First-principles data

harmonic transition-state theory on RPBE//rev-vdW-DF2 predicts that the reaction Ru(tmm)(CO)3* + O* → Ru(CH2C(CH)CH2)(CO)3* + OH* on Ru(10-15) precovered with 8.9 O per nm² (1.69 nm² cell, tmm: trimethylenemethane) (remark: the layer rearranges into a higher form than its reference, and a lower one may exist; an adsorbed state may be short-lived; the layer rearranges into a lower form than its reference; the layer has a lower arrangement that the search missed; the barrier may be far too high, as the path may not begin at the reactant's lowest pose; the search may have missed a lower arrangement of the layer; may be too fast, as any rise to the separated fragments isn't counted) has a 200 °C forward rate constant per site at unit coverages, log10(k/s⁻¹) of -1.9, a 300 °C forward rate constant per site at unit coverages, log10(k/s⁻¹) of 0.8 and a 400 °C forward rate constant per site at unit coverages, log10(k/s⁻¹) of 2.7.

r²SCAN predicts that S at the Σ11 (113)[1-10] symmetric tilt grain boundary in fcc Au (one solute atom per 0.71 nm²) (remark: not checked against measurements) has a surface segregation energy from a substitutional site in bulk Au, solute at its most stable site on either fracture surface (negative if bound) of -1.98 eV.

r²SCAN molecular dynamics predicts that one impact of a neutral 5 eV H atom on Si0.5Ge0.5(100)-p(2×2) (clean, buckled dimers) (perpendicular impact aimed 0.1 Å from the highest Si atom, trajectory 0.10 Å from an Si 0.9 Å deep and 1.97 Å from an Ge 3.1 Å deep, slab temperature 0 K, depth increasing into the slab from zero at the host's highest atom, negative above it) (remark: one trajectory, not a mean) has a projectile nearest-neighbour distance after 11 fs of 2.11 Å and a projectile nearest-neighbour distance after 13 fs of 2.77 Å.

RPBE ΔSCF on r²SCAN+rVV10 geometries predicts that a Hf atom (bonded to 4 N, and to 2 Al of the surface) of intact adsorbed Hf(NEtMe)4 on clean Al(111) (coverage = 0.69/nm2) (remark: not checked against measurements; less sure for a transition metal in a compound) has a core-level Hf 4f7/2 binding-energy shift (relative to Hf bonded to 4 N in gaseous Hf(NEtMe)4, after adding the adsorbate-free surface's work function) of -0.19 eV.

harmonic transition-state theory on r²SCAN+rVV10//rev-vdW-DF2 predicts that the reaction CHCHC(C)CHCH* → CHCHCCHCH* + C* on Si-terminated HfSi(210) (axes b < c < a) (remark: the same calculation in rev-vdW-DF2 missed its lab check on barriers; the surface itself rearranges) has a log10 of the forward rate constant in s⁻¹ at 200 °C of 3.5, a log10 of the forward rate constant in s⁻¹ at 300 °C of 5.2, a log10 of the forward rate constant in s⁻¹ at 400 °C of 6.4 and a log10 of the site-normalized backward rate constant in s⁻¹ at unit coverages, 300 °C of 6.6.

LAK on r²SCAN geometries gives an O atom (neighbours Ga at 1.82 Å (which has 4 O), Zn at 2.01 Å (4 O), In at 2.28 Å (5 O), In at 2.46 Å (6 O); 3.28 Å from the defect) at an O vacancy (charge +2; the missing O was bonded to 3 In; nearest metals In at 2.3 Å, In at 2.4 Å, In at 2.5 Å, Zn at 3.2 Å and In at 3.4 Å) in amorphous In-Ga-Zn-O (In:Ga:Zn = 2:1:2) (remark: such values missed their lab check; a learned potential made the glass; includes a lasting rearrangement of the glass) an oxygen-17 quadrupolar coupling C_Q of 2.78 MHz and a quadrupolar asymmetry parameter η_Q of 0.67.

rev-vdW-DF2 gives the cleavage of CH3CH2I* into CH3CHI* and H* on the (111) face of rhodium predosed with 2.5 Me-amd per square nanometre (1.57 nm² cell, Me-amd: N,N'-dimethylacetamidinate) (remark: this method missed its lab check on clean surfaces' barriers; the barrier may be too high, as the path starts above the reactants' lowest state; the clean surface's cell may differ in width; the clean surface's value is doubtful) a coverage-induced shift of the transition-state energy from its clean-surface value, both relative to the gas phase of 1.08 eV.

r²SCAN+rVV10 predicts that a 6-atom Al cluster on bare rutile TiO2(110) (lowest heaped or upright form) (remark: depends on the slab's thickness) has a d_min(Al-Al) in the cluster of 2.50 Å, a shortest interatomic distance to O in the surface of 1.83 Å, a net Hirshfeld spin moment of the cluster of 0.6 Bohr magnetons and a metal–support adhesion energy of the whole cluster, with the free cluster held in its adsorbed shape (positive if bound) of 12.22 eV.

r²SCAN+rVV10 gives HCOOH adsorbed on aminated monoclinic HfO2 (001) with surface densities of 3.8 bridging NH2 and 3.8 bridging OH per nm² (molecularly adsorbed at 0.95 per nm²) (remark: the surface is metastable, as it has a lower form; at best metastable, as a reacted form is lower in r2SCAN+rVV10) a deformation energy of the substrate of 0.28 eV, a molecular deformation energy on adsorption of 0.15 eV, an interaction term of the adsorption energy, with adsorbate and surface in their deformed geometries of -1.44 eV, a non-local van der Waals contribution to the adsorption energy of -0.25 eV, a ΔZPE of adsorption of 0.05 eV and a highest harmonic wavenumber of the adsorbate of 3068 cm-1.

harmonic transition-state theory on rev-vdW-DF2 gives O2(ads) → 2 O(ads) on Ir(211) covered with 1.8 CH2CHCH2 nm⁻² (simulation cell of 1.09 nm² in the surface plane) (remark: this method missed its lab check on clean surfaces' barriers; no saddle was found on the path) a log10 of the forward rate constant in s⁻¹ at 200 °C of 13.0, a log10 of the forward rate constant in s⁻¹ at 300 °C of 13.1, a log10 of the forward rate constant in s⁻¹ at 400 °C of 13.1 and a log10 of the site-normalized backward rate constant in s⁻¹ at unit coverages, 300 °C of -8.3.

r²SCAN predicts that GaSb (F-43m) with Hg replacing 3.12% of the Ga atoms (5.5×10²⁰ cm⁻³) (neutral dopants in a periodic supercell, lattice constants fixed at the undoped r2SCAN+rVV10 values, without SOC) (remark: not checked against measurements) has a Fermi level penetration into the valence band (rigid bands of the pure host, same hole density) of 0.254 eV and an electronic density of states at E_F from the undoped band structure, held rigid with the same number of valence band holes of 3.4e+21 per eV per cm³.

DD-PBE0 on HSE06 geometries predicts that a Ru substitutional on Al in corundum (Al2O3) (charge +1, spin 1, about C1 symmetry, nucleus: Al with 6 O at 1.83 to 2.02 Å, 2.85 Å from the atom with the most spin) has an e²qQ/h of ²⁷Al of -2.75 MHz and a N↑ − N↓ in the atom's Voronoi cell of 0.003 electrons.